[GFN1-xTB (tight binding)] WMo2Se6 in No. 187, (0001) in-plane biaxial strain of +3%, no out-of-plane cell relaxation (remark: doubtful: it relaxed to a cell whose proportions differ from the given one's by over 8%): hole mass (harmonic mean over directions) = 0.670 m_e, energy relative to the unstrained cell = 18.05 meV/atom, mean in-plane stress, positive in tension = 4.534 GPa